Calculated properties

Q: What does DFT (LDA) give for a substitutional thallium impurity at the gallium site in MgIn9Ga2 (P4/mmm, No. 123) (substitution level 1/4)?
A: The D(E) averaged from about 0.4 eV below to about 0.4 eV above EF is 0.429 states/eV per atom.

Task: estimate the PET-MAD-S 1.6+D3(BJ) (machine-learned potential) result for a neutral Ga vacancy (site 1 of 6) in InGa6AlSb8 (P1) (32-atom cell, from the pure elements).
Answer: defect formation energy 2.26 eV